First-principles data

We ran PBEsol on a 6-atom Sn cluster on bare β-Mo2N(001) (lowest form found, unreacted with the surface) (remark: the same calculation in r2SCAN+rVV10 missed its lab check; the program warned about an electronic state) and found that its mean adsorption energy per atom relative to free atoms (positive = exothermic) is 4.41 eV.
When P42/nmc tetragonal ZrO2, Ga on 6.25% of cation sites, compensating O vacancies on 1.56% of O sites (stress-free, one quasi-random Zr30Ga2O63 cell) is calculated with HSE06 (remark: not checked against measurements), the pseudocubic short-axis length is 5.064 angstrom, the length of the middle pseudocubic axis is 5.065 angstrom and the long-axis lattice parameter of the pseudocubic cell is 5.194 angstrom.